Simulation summary

With HSE06 on r2SCAN geometries, we obtain for an O atom (bonded to 2 Ga and 1 Zn; 2.78 Å from the defect) at an O vacancy holding one H (charge +1; as H on metal; the missing O was bonded to 2 Ga and 2 Zn; nearest metals Zn at 1.6 Å, Zn at 2.2 Å, Ga at 2.3 Å, Ga at 2.6 Å and Ga at 3.5 Å) in amorphous InGaZnO4 (cooled at 3 K/ps) (remark: such values missed their lab check; a learned potential made the glass) a ¹⁷O NMR quadrupolar coupling parameter C_Q of 4.89 MHz.
With r2SCAN, we obtain for an O atom (bonded to 3 Ga; 3.34 Å from the defect) at interstitial H (charge +1; as a hydroxyl; nearest metals Ga at 2.4 Å, Ga at 2.4 Å, Ga at 2.7 Å, Ga at 2.7 Å and Ga at 2.7 Å) in am-Ga2O3 (remark: such values missed their lab check; a learned potential made the glass) a ¹⁷O NMR quadrupolar coupling parameter C_Q of 4.53 MHz and a quadrupolar asymmetry parameter ηQ of 0.28.
Calculations on an O atom (bonded to 3 Ga; 2.48 Å from the defect) at interstitial H (charge -1; as H on metal; nearest metals Ga at 1.5 Å, Ga at 2.7 Å, In at 2.8 Å, Ga at 3.0 Å and Ga at 3.0 Å) in amorphous indium gallium zinc oxide with an atomic ratio of In:Ga:Zn = 1:2:1 with HSE06 on r2SCAN geometries (remark: such values missed their lab check; a learned potential made the glass; usually not the lowest form at this charge; includes a lasting rearrangement of the glass) yield a ¹⁷O NMR quadrupolar coupling parameter C_Q of 6.74 MHz.
Calculations on an O atom (bonded to 2 Ga and 2 Zn; 3.25 Å from the defect) at interstitial H (charge +1; as a hydroxyl; nearest metals Ga at 2.4 Å, Zn at 2.6 Å, In at 2.7 Å, Ga at 2.8 Å and In at 2.9 Å) in amorphous In-Ga-Zn oxide (In:Ga:Zn = 2:2:1) with r2SCAN (remark: such values missed their lab check; a learned potential made the glass) yield a ¹⁷O NMR quadrupolar coupling parameter C_Q of -2.60 MHz and a quadrupolar asymmetry parameter ηQ of 0.85.
With HSE06 on r2SCAN geometries, we obtain for an O atom (bonded to 2 In, 1 Ga and 1 Zn at 1.91 to 2.25 Å) in amorphous indium gallium zinc oxide with an atomic ratio of In:Ga:Zn = 1:3:2 (defect-free quenched configuration #5) (remark: such values missed their lab check; a learned potential made the glass) a ¹⁷O NMR quadrupolar coupling parameter C_Q of -2.86 MHz.
With r2SCAN with semicore states, we obtain for an O atom (bonded to 1 In and 3 Zn at 1.91 to 2.28 Å) in amorphous In-Ga-Zn oxide (In:Ga:Zn = 3:1:1) (defect-free, quenched sample 1) (remark: such values missed their lab check; a learned potential made the glass; the sign means little, as η is near 1) a ¹⁷O NMR quadrupolar coupling parameter C_Q of 2.82 MHz.
Calculations on an O atom (bonded to 3 In; 3.32 Å from the defect) at an O vacancy holding one H (charge +1; as H on metal; the missing O was bonded to 3 In and 1 Ga; nearest metals Ga at 1.7 Å, In at 2.2 Å, In at 2.5 Å, Ga at 3.3 Å and In at 3.4 Å) in amorphous indium gallium oxide with an atomic In:Ga ratio of 3:1 with HSE06 on r2SCAN geometries (remark: such values missed their lab check; a learned potential made the glass) yield a ¹⁷O NMR quadrupolar coupling parameter C_Q of 5.87 MHz.
Calculations on an O atom (neighbours Ga at 1.83 Å (which has 4 O), Zn at 1.94 Å (4 O), In at 2.10 Å (5 O); 3.05 Å from the defect) at an O vacancy (charge +2; the missing O was bonded to 1 In, 2 Ga and 1 Zn; nearest metals Ga at 2.1 Å, Ga at 2.2 Å, In at 2.7 Å, Ga at 3.0 Å and Zn at 3.1 Å) in amorphous In-Ga-Zn oxide (In:Ga:Zn = 2:1:1) with r2SCAN (remark: such values missed their lab check; a learned potential made the glass; includes a lasting rearrangement of the glass; the sign means little, as η is near 1) yield a ¹⁷O NMR quadrupolar coupling parameter C_Q of 3.96 MHz and a quadrupolar asymmetry parameter ηQ of 0.95.
Calculations on an O atom (bonded to 3 In and 1 Zn; 2.64 Å from the defect) at an O vacancy holding one H (charge +1; as H on metal; the missing O was bonded to 4 In and 1 Zn; nearest metals Zn at 1.9 Å, In at 2.4 Å, In at 2.6 Å, In at 2.8 Å and In at 2.8 Å) in amorphous indium zinc oxide with an atomic In:Zn ratio of 5:1 with r2SCAN (remark: such values missed their lab check; a learned potential made the glass) yield a ¹⁷O NMR quadrupolar coupling parameter C_Q of -1.84 MHz and a quadrupolar asymmetry parameter ηQ of 0.70.
With r2SCAN with semicore states, we obtain for an O atom (bonded to 1 In, 1 Ga and 1 Zn at 1.89 to 2.08 Å) in amorphous indium gallium zinc oxide with an atomic ratio of In:Ga:Zn = 2:3:1 (defect-free quenched configuration #1) (remark: such values missed their lab check; a learned potential made the glass) a ¹⁷O NMR quadrupolar coupling parameter C_Q of 5.26 MHz.
Calculations on an O atom (bonded to 1 Ga and 2 Zn; 3.53 Å from the defect) at interstitial H (charge -1; as H on metal; nearest metals Zn at 1.6 Å, Zn at 1.8 Å, Zn at 2.6 Å, Ga at 2.9 Å and Zn at 3.2 Å) in amorphous gallium zinc oxide with an atomic Ga:Zn ratio of 1:5 with LAK on r2SCAN geometries (remark: such values missed their lab check; a learned potential made the glass; usually not the lowest form at this charge) yield a ¹⁷O NMR quadrupolar coupling parameter C_Q of 4.58 MHz.
With HSE06 on r2SCAN geometries, we obtain for an O atom (bonded to 3 In; 2.92 Å from the defect) at interstitial H (charge -1; as H on metal; nearest metals Ga at 1.6 Å, In at 2.5 Å, In at 2.7 Å, Ga at 3.2 Å and Ga at 3.3 Å) in amorphous In-Ga-Zn oxide (In:Ga:Zn = 3:2:1) (remark: such values missed their lab check; a learned potential made the glass; usually not the lowest form at this charge; includes a lasting rearrangement of the glass) a ¹⁷O NMR quadrupolar coupling parameter C_Q of 6.40 MHz.
With LAK on r2SCAN geometries, we obtain for an O atom (bonded to 4 In; 2.83 Å from the defect) at an O vacancy holding one H (charge +1; as H on metal; the missing O was bonded to 3 In; nearest metals In at 2.1 Å, In at 2.3 Å, In at 3.1 Å, In at 3.7 Å and In at 3.9 Å) in am-In2O3 (remark: such values missed their lab check; a learned potential made the glass; includes a lasting rearrangement of the glass) a ¹⁷O NMR quadrupolar coupling parameter C_Q of -2.00 MHz.
With LAK on r2SCAN geometries, we obtain for an O atom (bonded to 3 In and 1 Zn at 2.01 to 2.27 Å) in amorphous indium gallium zinc oxide with an atomic ratio of In:Ga:Zn = 1:1:2 (defect-free quenched configuration #3) (remark: such values missed their lab check; a learned potential made the glass) a ¹⁷O NMR quadrupolar coupling parameter C_Q of -1.59 MHz.
Calculations on an O atom (bonded to 1 In and 2 Ga at 1.84 to 2.20 Å) in amorphous indium gallium zinc oxide with an atomic ratio of In:Ga:Zn = 2:1:3 (defect-free quenched configuration #1) with LAK on r2SCAN geometries (remark: such values missed their lab check; a learned potential made the glass) yield a ¹⁷O NMR quadrupolar coupling parameter C_Q of 3.67 MHz.
Calculations on an O atom (bonded to 2 In and 1 Zn at 1.99 to 2.08 Å) in amorphous indium gallium zinc oxide with an atomic ratio of In:Ga:Zn = 2:1:2 (defect-free quenched configuration #3) with LAK on r2SCAN geometries (remark: such values missed their lab check; a learned potential made the glass) yield a ¹⁷O NMR quadrupolar coupling parameter C_Q of 4.13 MHz.
With r2SCAN with semicore states, we obtain for an O atom (bonded to 4 In at 2.08 to 2.24 Å) in amorphous indium gallium zinc oxide with an atomic ratio of In:Ga:Zn = 4:2:3 (defect-free quenched configuration #5) (remark: such values missed their lab check; a learned potential made the glass) a ¹⁷O NMR quadrupolar coupling parameter C_Q of 2.03 MHz.
With r2SCAN, we obtain for an O atom (bonded to 4 Zn at 1.94 to 2.02 Å) in amorphous indium zinc oxide with an atomic In:Zn ratio of 1:2 (defect-free quenched configuration #2) (remark: such values missed their lab check; a learned potential made the glass) a ¹⁷O NMR quadrupolar coupling parameter C_Q of 2.83 MHz and a quadrupolar asymmetry parameter ηQ of 0.70.
Calculations on an O atom (bonded to 2 In and 1 Zn; to 2 In and 2 Zn without the defect; 2.53 Å from the defect) at an O vacancy (charge +2; the missing O was bonded to 2 In and 2 Zn; nearest metals In at 2.2 Å, Zn at 2.5 Å, Zn at 2.5 Å, In at 2.7 Å and In at 3.2 Å) in amorphous indium zinc oxide with an atomic In:Zn ratio of 1:3 with HSE06 on r2SCAN geometries (remark: such values missed their lab check; a learned potential made the glass) yield a ¹⁷O NMR quadrupolar coupling parameter C_Q of 4.91 MHz.
With LAK on r2SCAN geometries, we obtain for an O atom (bonded to 2 In, 1 Ga and 1 Zn; 3.50 Å from the defect) at an O vacancy (charge 0; the missing O was bonded to 2 In and 1 Ga; nearest metals In at 1.7 Å, In at 1.9 Å, Ga at 2.3 Å, In at 3.3 Å and In at 3.7 Å) in amorphous indium gallium zinc oxide with an atomic ratio of In:Ga:Zn = 3:1:2 (remark: such values missed their lab check; a learned potential made the glass; it may ionize in a larger cell) a ¹⁷O NMR quadrupolar coupling parameter C_Q of 1.27 MHz.
Calculations on an O atom (bonded to 2 In and 1 Ga; 2.46 Å from the defect) at an O vacancy holding two H (charge 0; as two H on metals; the missing O was bonded to 3 In and 1 Ga; nearest metals Ga at 1.9 Å, In at 2.2 Å, In at 2.3 Å, In at 2.5 Å and In at 3.4 Å) in amorphous indium gallium oxide with an atomic In:Ga ratio of 2:1 with HSE06 on r2SCAN geometries (remark: such values missed their lab check; a learned potential made the glass) yield a ¹⁷O NMR quadrupolar coupling parameter C_Q of 4.07 MHz.
Calculations on an O atom (bonded to 3 In and 1 Zn; 3.13 Å from the defect) at an O vacancy holding one H (charge -1; as H on metal; the missing O was bonded to 3 In and 1 Zn; nearest metals In at 1.7 Å, In at 2.0 Å, In at 2.3 Å, In at 3.5 Å and In at 3.9 Å) in amorphous indium gallium zinc oxide with an atomic ratio of In:Ga:Zn = 10:1:1 with r2SCAN (remark: such values missed their lab check; a learned potential made the glass; it may ionize in a larger cell; metals trap two of the electrons, and in HSE06 such forms are almost never as stable as charge +1; the sign means little, as η is near 1) yield a ¹⁷O NMR quadrupolar coupling parameter C_Q of -2.30 MHz and a quadrupolar asymmetry parameter ηQ of 0.99.
With HSE06 on r2SCAN geometries, we obtain for an O atom (bonded to 1 In and 2 Ga; 3.36 Å from the defect) at interstitial H (charge +1; as a hydroxyl; nearest metals Ga at 2.5 Å, Ga at 2.6 Å, In at 2.7 Å, Ga at 2.7 Å and In at 2.9 Å) in amorphous In-Ga oxide (In:Ga = 1:2) (remark: such values missed their lab check; a learned potential made the glass; includes a lasting rearrangement of the glass) a ¹⁷O NMR quadrupolar coupling parameter C_Q of 5.48 MHz.